Calculated properties

Formula, Symmetry, Case, Functional, Remark, Substitution energy [eV]
GeSi5N8, I-4, "carbon dopant on a nitrogen site (C_N) (next to 1 Ge and 2 Si), 1 out of 16", MACE-MPA-0 (machine-learned potential), -, 2.34
Mg2Zn3S5, R3m, "Sb substituting for Mg (site 2 of 2), 1 in 8", DFT (PBEsol), -, 4.59
PdTa2S3Se3, -, "bismuth dopant on a selenium site (Bi_Se) (site 1 of 3) in a sheet, 1 out of 9", DFT (PBEsol), doubtful: it includes the strain energy of another functional's geometry, 1.45
GeSi3, P3m1, "arsenic dopant on a germanium site (As_Ge), doped at 1 in 9, biaxially strained by -1.5% in the (0001) plane", PET-OMat-S (machine-learned potential), -, 0.18
YSc2InN4, I4/mmm, "hafnium dopant on a scandium site (Hf_Sc), 1 out of 8", DFT (r2SCAN), doubtful, 0.34
C15 NbCr2, -, "molybdenum dopant on a chromium site (Mo_Cr), 1 out of 16", PET-OMat-S (machine-learned potential), -, 0.31
GeSi7, Pm, "phosphorus dopant on a silicon site (P_Si) (site 1 of 7), 1 out of 28", PET-MAD-S 1.6 (machine-learned potential), -, -0.04
thortveitite-type scandium disilicate, -, "antimony dopant on a silicon site (Sb_Si), 1 out of 6", DFT (PBE), doubtful, 6.72